Q: What does DFT-HSE06 give for a pair made of an Ag atom occupying a Zn lattice site and a Li atom occupying a Zn lattice site in ZnO (charge 0, spin 1, about Cs symmetry, nucleus: Ag with 4 O at 2.10 to 2.12 Å, part of the defect and with the most spin) (remark: transition-metal guests' couplings missed their lab check; the orbital term is left out, and may be large)?
A: The axial ¹⁰⁷Ag hyperfine coupling b (A∥ = a + 2b) is -8.15 MHz.